DFT results

compound & space group & case & functional & remark & result & lab value \\
\hline
WPb2 & P6222 & (0001) surface, 10.1 Å film & GGA-PBEsol & doubtful: it includes the strain energy of another functional's geometry & specific surface energy 0.73 J/m2 & - \\
NbTiGeSi3 & C2 & - & GGA-PBEsol & - & minimum distance between any two atoms 2.542 Å & - \\
VTiO4 & Cmmm & - & GGA-PBE & - & near-Fermi-level density of states (DOS, window half-width ≈ 0.2 eV) 0.487 states/eV per atom; spin polarisation near the Fermi level 99.64 %; maximum atom-resolved spin moment 0.953 μ_B & - \\
Pt2Si & I4/mmm & (101) surface, 9.8 Å film & GGA-PBEsol & - & near-Fermi-level density of states (DOS, window half-width ≈ 0.2 eV) 0.281 states/eV per atom & - \\
AlGa4As5 & I-4 & - & PET-OMat-S+D3(BJ) (machine-learned potential) & - & elastic-constant Debye temperature TD 330.4 K & - \\
Cd4ZnHgTe6 & Pm & - & GGA-PBEsol & - & hole conductivity effective mass (directional harmonic mean) 0.098 m0; ΔE_mix vs. Pm Cd2HgTe3 and Pm Cd2ZnTe3 2.355 meV/atom & - \\
W2NbTaC4 & P3m1 & Bi atom occupying a Nb lattice site (Bi_Nb), 1-in-4 replacement & AM05 & - & near-Fermi-level density of states (DOS, window half-width ≈ 0.4 eV) 0.362 states/eV per atom & - \\
AlGa3N4 & P3m1 & (11-20) surface, 8.0 Å thick layer & WC & - & calculated band gap 1.81 eV & Al0.25Ga0.75N (alloy, amorphous): optical gap = 4.1 eV (film, from transmission cutoff near 300 nm, UV-visible transmission) \\